* Ti$_2$CSi MAX phase: HISS (remark: doubtful) density of states N(E) averaged over approximately E$_F$ ± 0.2 eV 0.271 states/eV per atom
* MgRhZn [Imma]: SCAN atomic volume 15.3 Å^3/atom
* ScHfC2 [P63/mmc]: PBEsol lowest optical phonon frequency at Γ (imaginary shown as negative) 95.18 cm⁻¹, phonon resistivity ρ$_{ph}$ perpendicular to c at T = 300 K 36.02 micro-ohm cm, c-axis ρ$_e$-ph at 300 K 12.38 micro-ohm cm, electron-phonon coupling constant λ 0.504, mean free path l$_e$ of conduction electrons at 300 K 5.638 nm
* NiSn$_2$ [I4/mcm]: PBEsol ΔE$_f$ -0.20 eV per atom
* ScZnAlO$_4$ [R3m], ε = -3.6% along [0001], all other strain components zero: HSE06 computed bandgap energy 5.34 eV
* silica [P2$_1$/c], ε$_{biax}$ = -0.75% in the (100) plane: MACE-MPA-0 (machine-learned potential) strain energy 0.323 meV/atom, mean in-plane stress (negative in compression) -0.437 GPa
* MgSc3Ru2 [P4/mmm]: r2SCAN phonon resistivity ρ$_{ph}$ perpendicular to c at T = 300 K 13.16 micro-ohm cm, c-axis ρ$_e$-ph at 300 K 10.23 micro-ohm cm, electron-phonon coupling constant λ 0.236, mean free path l$_e$ of conduction electrons at 300 K 11.19 nm
* TaAu$_5$ [C2/m], ε$_{biax}$ = +1.5% in the (001) plane: r2SCAN largest Ta–ligand distance in the first coordination shell 3.023 angstrom, ε$_{zz}$ (z normal to the (001) plane) -2.175 %
* KSrAs [F$\bar{4}$3m]: SevenNet-l3i5 (machine-learned potential) atomic volume 37.2 Å^3/atom
* W$_3$Te$_4$ [P6$_3$/m], ε = +3% along [1$\bar{1}$00], all other strain components zero: SOGGA computed bandgap energy 0.00 eV
* CsY$_2$TlSe$_4$ [P$\bar{6}$m2], -1% uniaxial deformation along [0001]: r2SCAN static ε$_r$ 14.1
* CeAg2Cd [Fm-3m]: PBEsol magnetization M 0.18 Bohr magnetons per atom